[r2SCAN meta-GGA] orthorhombic Zr3C2N (Immm): theoretical density = 6.766 g/cm3, mean nearest-neighbor separation = 2.329 Å, lattice parameter along the a axis = 3.306 Å, b lattice parameter = 4.665 Å, unit-cell edge length c = 9.921 Å, mean distance d_avg of the 6 nearest atoms from the Zr site = 2.336 Å